Calculated properties

Compound; Symmetry; System; Theory; Remark; Result
bare Mo(110); -; "MoO2Cl2 adsorbed on a full inhibitor layer of hexamethyldisilazane (bound by SiMe3(NHSiMe3) → SiC3H10N* + SiC3H9*; 1.3 per nm²), 1.54 nm² cell"; transition-state theory on r²SCAN+rVV10; "not checked against measurements; the adsorbed precursor is ionized, so this holds only at about one per cell; with estimated vibrations"; "Ea(molecular desorption, 400 °C) in the Arrhenius rate law 0.46 eV; log10 A (s⁻¹), molecular desorption, 400 °C 16.4; log10 of the molecular desorption rate constant in s⁻¹ at 250 °C 11.9; log10 of the molecular desorption rate constant in s⁻¹ at 400 °C 13.0"
4H-SiC; P63mc; interstitial Ti, 4H polytype, charge 0, spin 1, about Cs symmetry, nucleus: Ti with 6 C at 2.13 to 2.36 Å and 6 Si at 2.20 to 2.46 Å, part of the defect and with the most spin; r²SCAN on HSE06 geometries; "not checked against measurements; the ground state is unsure"; ⁴⁷Ti quadrupolar coupling constant 15.1 MHz